First-principles data

[RPBE//PBE0-D3(BJ)] the gas-phase reaction Al(EtCp)Cl2 → AlHCl2 + cyclo[C(CHCH3)CHCHCHCH] (remark: not checked against measurements): reaction enthalpy at 298 K = 124.5 kJ/mol
[rev-vdW-DF2//PBE0-D3(BJ)] gas-phase reaction AlH2(dmap) → AlH2 + dmap, dmap: 1-dimethylamino-2-propoxide (remark: not checked against measurements): reaction enthalpy at 298 K = 508.5 kJ/mol
[PW6B95-D3(BJ)//ωB97X-D3(BJ)] gas-phase reaction SiCl3(CH2CH2CH3) + HOSiH2OSiH2OH → SiCl2(CH2CH2CH3)(OSiH2OSiH2OH) + HCl, second reactant: a molecular model of a pair of neighbouring silanols; surface modeled: silica (remark: not checked against measurements): reaction enthalpy at 298 K = -44.9 kJ/mol
[r²SCAN-D4//ωB97X-D3(BJ)] gas-phase conversion of TiCl4 to Ti(HCOO)Cl3 via protonolysis by HCOOH with release of HCl (remark: the same calculation in ωB97M-V missed its lab check on transition metals' reaction enthalpies): reaction enthalpy at 298 K = 18.9 kJ/mol
[ωB97M-V//PBE0-D3(BJ)] gas-phase reaction Ta(CH3O)5 → Ta(CH3O)3(HCHO) + CH3OH (remark: not checked against measurements): reaction enthalpy at 298 K = 186.7 kJ/mol
[r²SCAN-D4//PBE0-D3(BJ)] gas-phase reaction Al(CH3CH(CH2)CH3)2(iPr-amd) → AlH(CH3CH(CH2)CH3)(iPr-amd) + CH3C(CH2)CH3, iPr-amd: N,N'-diisopropylacetamidinate (remark: the same calculation in ωB97M-V missed its lab check): reaction enthalpy at 298 K = 106.5 kJ/mol
[PBE0-D3(BJ)] gas-phase reaction Pt(MeCp)Me3 + SiH4 → Pt(MeCp)HMe2 + SiH3Me (remark: not checked against measurements): reaction enthalpy at 298 K = -57.0 kJ/mol, reaction entropy at 298 K and 1 bar = 16 J/(mol K)
[ωB97M-V//PBE0-D3(BJ)] gas-phase reaction SiI3OC(CH3)(CHC(CH3)(O)) → CH3CCC(CH3)O + SiI3OH (remark: not checked against measurements): reaction enthalpy at 298 K = 149.2 kJ/mol